Calculated properties

Compound, Symmetry, Theory, Mean electron mass [electron masses]
Cs2KRhF6, Fm-3m, SG4, 2.15